Simulation summary

Q: What does r2SCAN+rVV10 give for Na2ScGaBr6 (R3)?
A: The nearest neighbours (Sc–Br) is 2.64 Å, the nearest neighbours (Na–Br) is 2.89 Å and the nearest neighbours (Ga–Br) is 2.95 Å.